Computed values

The reaction Ga-O-H* + Hf(NMe2)4 → Ga-O-Hf(NMe2)3* + HNMe2 (next cycle's ligand exchange; following O-H* + GaMe3 → O-GaMe2* + CH4 and then O-GaMe2* + H2O → O-GaMe(OH)* + CH4 and then O-GaMe(OH)* + H2O → O-Ga(OH)2* + CH4; the grafted Ga is bonded to one O and one OH of the surface) on α-cristobalite SiO2(101) with 4.9 single silanols per nm² (1.63 nm² cell) was studied in r²SCAN+rVV10 (remark: other bonds change too), where its Bader partial charge of the reacting oxygen atom at the transition state equals -1.32 e, its Bader partial charge of the reacting hydrogen atom at the transition state equals 0.58 e, its Bader partial charge of the reacting hafnium atom at the transition state equals 2.45 e and its Bader partial charge of the reacting nitrogen atom at the transition state equals -1.25 e.
The reaction [C3H7O]* + Mo(CO)6 → [C3H7O]Mo(CO)5* + CO at a full inhibitor layer of isopropanol (bound by iPrOH + OH* → C3H7O* + H2O; 3.6 per nm²) on amorphous Al2O3 with 7.2 OH per nm² (1.11 nm² cell) was studied in r²SCAN+rVV10 (remark: one patch of a glass that a learned potential made; the slab has a lower form), where its atoms-in-molecules (AIM) charge of the reacting O atom at the transition state equals -1.37 e, its atoms-in-molecules (AIM) charge of the reacting Mo atom at the transition state equals 1.44 e and its atoms-in-molecules (AIM) charge of the reacting C atom at the transition state equals 1.16 e.
The reaction O-[C3H9Si]* + MoCl5 → O-MoCl4* + [C3H9Si]Cl at a full inhibitor layer of (dimethylamino)trimethylsilane (bound by SiMe3(NMe2) + H* → SiC3H9* + C2H7N; 2.5 per nm²), less one molecule per cell, on a-HfO₂ slab with 6.7 surface OH per nm² (supercell area of 1.19 nm²) was studied in r²SCAN+rVV10 (remark: one patch of a glass that a learned potential made; other bonds change too), where its atoms-in-molecules (AIM) charge of the reacting O atom at the transition state equals -1.06 e, its atoms-in-molecules (AIM) charge of the reacting Si atom at the transition state equals 2.90 e, its atoms-in-molecules (AIM) charge of the reacting Mo atom at the transition state equals 2.22 e and its atoms-in-molecules (AIM) charge of the reacting Cl atom at the transition state equals -0.65 e.